- Cu2Sc3GaO8 (R-3m), +3% biaxial strain in the (11-20) plane: r2SCAN volume 11.8 Å³ per atom
- Zn3As2S2Cl8 (C2/m), at 1 GPa: SevenNet-l3i5 (machine-learned potential) volume 23.5 Å³ per atom
- Ge7Sn3 (Imm2): GFN1-xTB (tight binding) (remark: without LO-TO splitting) top optical phonon 258 cm⁻¹
- WCu5 (P6322), +5.4% shear strain between [1-100] and [11-20]: PBEsol density of states within about 0.4 eV of the Fermi level 0.660 states/eV per atom, energy relative to the unstrained cell 6.835 meV/atom, shear stress 3.339 GPa
- 2H-aluminum phosphide, -2% uniaxial strain along [1-100]: BLYP lowest optical phonon at the zone centre (negative if imaginary) 112.8 cm⁻¹
- Ruddlesden-Popper Sr2ZrO4, -1.5% biaxial strain in the (001) plane: r2SCAN strain normal to the (001) plane 0.948 %
- WMo3S8 (Pmm2): SevenNet-0+D3(BJ) (machine-learned potential) shear modulus (Hill average) 32.98 GPa, Young's modulus (Hill average) 85.76 GPa, Poisson's ratio (Hill average) 0.300
- YInSc4Al2N8 (Cm): RPBE (remark: doubtful: it includes the strain energy of another functional's geometry) energy of formation -1.30 eV per atom
- SrCd2Sb2 (P-3m1): PBE (remark: without LO-TO splitting) top optical phonon 129 cm⁻¹
- hexagonal zinc selenide: GLLB-SC computed smallest direct gap 2.136 eV [expt.: band gap 2.8 eV (wurtzite)]
- Pb2ZrTiO6 (Amm2): MACE-MPA-0 (machine-learned potential) volume 14.4 Å³ per atom
- In3AlNSb3 (Pmm2): PBE lattice constant a 4.304 Å, lattice constant b 4.356 Å, lattice constant c 12.28 Å, density 5.416 g/cm³, mean distance to the nearest neighbour 2.585 Å, shortest distance from In to its first shell of neighbours 2.361 Å
- In4P3As (R3m), +2% biaxial strain in the (0001) plane: PET-OMAD-S (machine-learned potential) volume 26.8 Å³ per atom
- MgLa2O4 (I4/mmm): PBEsol computed band gap 2.36 eV
- HfSiO4 (hafnium silicate) (R-3m): PBEsol energy of formation -2.58 eV per atom [expt.: HfSiO4 (hafnon (zircon structure), I41/amd): formation enthalpy -2050.6 kJ/mol, or -3.5422 eV/atom (298 K, drop solution calorimetry)]
- CsGeI2Br (Pmmm), -2% uniaxial strain along [100]: PET-MAD-S 1.6 (machine-learned potential) volume 38.8 Å³ per atom
- Rb2WO4 (C2/m), +2.25% biaxial strain in the (001) plane, other dimensions held: PBEsol energy relative to the unstrained cell 3.203 meV/atom, mean in-plane stress, positive in tension 1.262 GPa
- AlTaO4 (aluminum tantalate) (Cmmm): PBE computed smallest direct gap 1.859 eV
- In4O4SeS (P-6m2): r2SCAN lattice constant a 3.670 Å, lattice constant c 13.17 Å, density 6.857 g/cm³, mean distance to the nearest neighbour 2.319 Å, shortest distance from In to its first shell of neighbours 2.192 Å, longest distance from In to its first shell of neighbours 2.277 Å
- ZrSSe, isolated sheet, on the lattice of PtSSe: HSE06 (remark: doubtful) electron affinity 5.00 eV
- PdCo3Si4 (R3): GFN1-xTB (tight binding) volume 12.3 Å³ per atom
- PtAu (R-3m): PET-MAD-S 1.6 (machine-learned potential) energy of formation 0.03 eV per atom
- Fe2InO4 (R-3m), +3% biaxial strain in the (0001) plane, other dimensions held: PBEsol density of states within about 0.2 eV of the Fermi level 0.544 states/eV per atom, spin polarisation near the Fermi level -97.74 %, largest spin moment on one atom 3.821 μB, energy relative to the unstrained cell 24.85 meV/atom, mean in-plane stress, positive in tension 10.65 GPa
- MoSeTe (P63mc): PBE hole mass (harmonic mean over directions) 1.084 m_e